Simulation summary

r2SCAN run on TaRh6Ir [P4/mmm] finished: C11 = 524 GPa, C12 = 138 GPa, C13 = 217 GPa, C33 = 449 GPa, C44 = 190 GPa, C66 = 123 GPa
r2SCAN run on Sr2MgRhO6 [I4/m] finished: C11 = 222 GPa, C12 = 83.5 GPa, C13 = 106 GPa, C33 = 215 GPa, C44 = 38.3 GPa, C66 = 80.7 GPa
r2SCAN run on Nd3NbO7 [Pnma] finished: C11 = 248 GPa, C12 = 122 GPa, C13 = 63.3 GPa, C22 = 265 GPa, C23 = 93.6 GPa, C33 = 149 GPa
r2SCAN+rVV10 run on PbLa3I3 [I4_132] finished: C11 = 81.1 GPa, C12 = 6.2 GPa, C44 = 8.2 GPa
r2SCAN run on Zr4Sn [Imma] finished: C44 = 20.0 GPa, C55 = 51.6 GPa, C66 = 42.6 GPa
r2SCAN run on TaNb6Sn [Pm-3] finished: C11 = 290 GPa, C12 = 122 GPa, C44 = 75.7 GPa
r2SCAN run on Nb2O5 [P2_12_12_1] finished: C11 = 89.3 GPa, C12 = 21.4 GPa, C13 = 18.2 GPa, C22 = 130 GPa, C23 = 49.1 GPa, C33 = 128 GPa
r2SCAN run on CrPt6Cu5 [Immm] finished: C44 = 97.9 GPa, C55 = 99.5 GPa, C66 = 102 GPa
r2SCAN+U run on TiP3O9 [Cc] finished: C46 = 2.8 GPa
r2SCAN run on Ir2S3 [R-3c] finished: C11 = 312 GPa, C12 = 129 GPa, C13 = 133 GPa, C33 = 230 GPa, C44 = 135 GPa, C14 = -16.8 GPa
r2SCAN+rVV10 run on SrIn2P2 [R-3m] finished: C11 = 117 GPa, C12 = 27.4 GPa, C13 = 32.4 GPa, C33 = 111 GPa, C44 = 34.9 GPa, C14 = 14.1 GPa
r2SCAN+U run on BaPrMn2O5 [P4/mmm] finished: C11 = 257 GPa, C12 = 138 GPa, C13 = 62.0 GPa, C33 = 181 GPa, C44 = 61.7 GPa, C66 = 111 GPa